Simulation summary

Q: What does r2SCAN give for wurtzite GaN with Be on 16.7% of the cation sites and Hf on 16.7% of the cation sites (stress-free, one quasi-random Ga32Be8Hf8N48 cell, uniform polarization reversal through the layered hexagonal structure) (remark: the same calculation in r2SCAN+rVV10 missed its lab check; real films switch at far lower fields)?
A: The ideal coercive field from the steepest point of the switching energy profile, forward is 25.7 MV/cm and the intrinsic E_c from the steepest slope of the path (backward) is 25.2 MV/cm.

Task: estimate the r2SCAN+rVV10 result for polar orthorhombic (Pca21) Hf0.5Zr0.5O2 with Sc on 12.5% of the cation sites and compensating vacancies on 3.12% of the O sites (film orientation (001), biaxial strain -2%, one Hf14Zr14Sc4O62 SQS, switching path: uniform, polar ↔ spacer layer swap) (remark: this method missed its lab check; the polar phase is strongly distorted; real films switch at far lower fields).
Answer: ideal coercive field from the steepest point of the switching energy profile, forward 10.2 MV/cm and intrinsic E_c from the steepest slope of the path (backward) 3.9 MV/cm